Simulation summary

HSE06+D3(BJ) run on O dangling bond backed by a single Si near the interface of amorphous SiO2 deposited on monolayer MoS2, 1.6 Å into the amorphous SiO2 from interface 1, total charge 0, reaction: O-H + H′2 → O-H′ + HH′ (remark: one path at one site in one model; this method missed its lab check) finished: forward barrier = 2.10 eV, reverse barrier = 2.10 eV, reaction energy (final less initial state) = 0.00 eV
r²SCAN run on a C dangling bond (backed by three Si) near the interface of SiO2 on the polar faces of 4H-SiC, 0.8 Å into the 4H-SiC from interface 2, the C face, (000-1), of 4H-SiC against SiO2, total charge 0, reaction: C-H + NH3 → C-NH2 + H2 (remark: one path at one site in one model; not checked against measurements) finished: forward barrier = 4.81 eV, reverse barrier = 3.10 eV, reaction energy (final less initial state) = 1.71 eV
LC-ωPBE run on unsaturated bond on a Ga atom bonded to three N atoms, close to the interface of SiO2 on the polar faces of Al0.25Ga0.75N, 0.6 Å into the Al0.25Ga0.75N from interface 1, the metal face, (0001), of Al0.25Ga0.75N against SiO2, total charge 0, reaction: among the atoms of Ga• + HF, a step that breaks F-H and forms Al-F and O-H (remark: one path at one site in one model; a more direct path may be much lower; an end point may not be fully relaxed; the start is hardly a minimum; the climb out of an intermediate well exceeds this barrier; more than one step, with one saddle converged; no saddle lies above both ends; not checked against measurements) finished: forward barrier = 0.00 eV
HISS run on missing O atom near the interface of amorphous Hf0.5Zr0.5O2 with amorphous SiO2, 2.7 Å into the amorphous Hf0.5Zr0.5O2 from interface 1, total charge +1, reaction: H in the O vacancy → the vacancy + H on a nearby anion (remark: one path at one site in one model; not checked against measurements) finished: forward barrier = 3.24 eV, reverse barrier = 0.30 eV, reaction energy (final less initial state) = 2.94 eV
RPBE run on normal Si-O bond close to the Si(001)/Si4O5N2 interface, 1.4 Å into the amorphous Si4O5N2 from interface 1, total charge 0, reaction: among the atoms of Si-O + H2O, a step that breaks O-H and forms Si-O and O-H (remark: one path at one site in one model; a more direct path may be much lower; not checked against measurements) finished: forward barrier = 2.09 eV, reverse barrier = 0.75 eV
HISS run on oxygen monovacancy in the near-interface region of HfO2/SiO2 on (001) Si0.5Ge0.5 under Si-matched in-plane strain, 0.7 Å into the amorphous SiO2 from interface 1, the upper (001) face of Si0.5Ge0.5 against SiO2, total charge 0, reaction: Si-Si + H2O → Si-OH + H-Si (remark: one path at one site in one model; not checked against measurements) finished: forward barrier = 0.96 eV, reverse barrier = 2.38 eV, reaction energy (final less initial state) = -1.42 eV
r²SCAN run on near-interface Si dangling bond with three Si back-bonds at HfO2/Si(001), 0.6 Å into the Si from interface 1, the upper (001) face of Si against HfO2, total charge 0, reaction: Si-H + H′2 → Si-H′ + HH′ (remark: one path at one site in one model; an end point may not be fully relaxed; more than one step, with one saddle converged; the same calculation in HSE06 missed its lab check) finished: forward barrier = 2.19 eV, reverse barrier = 2.08 eV
HSE06 run on SiO2 on Si0.5Ge0.5(001) pseudomorphic to Si, Si dangling bond (backed by two Si and one Ge, a centre of the Pb family) near the interface, 0.9 Å into the Si0.5Ge0.5 from interface 1, total charge 0, reaction: Si-H + H2O → Si-OH + H2 (remark: one path at one site in one model; the reactants have a lower arrangement; not checked against measurements) finished: forward barrier = 1.41 eV, reaction energy (final less initial state) = -0.41 eV
RPBE run on Si dangling bond back-bonded to two Si and one O near the HfSiO4/Si(001) interface, 0.7 Å into the Si from interface 1, the upper (001) face of Si against HfSiO4, total charge 0, reaction: among the atoms of Si• + HCl, a step that breaks O-Hf and O-H and forms Si-H and Si-Cl (remark: one path at one site in one model; a more direct path may be much lower; the start was held apart, and is no minimum; not checked against measurements) finished: forward barrier = 0.35 eV
HSE06 run on an O vacancy near the interface of amorphous La2O3 on amorphous SiO2, 5.9 Å into the amorphous SiO2 from interface 1, total charge 0, reaction: Si-Si + HF → Si-F + H-Si (remark: one path at one site in one model; an end point may not be fully relaxed; not checked against measurements) finished: forward barrier = 1.04 eV, reverse barrier = 2.70 eV, reaction energy (final less initial state) = -1.66 eV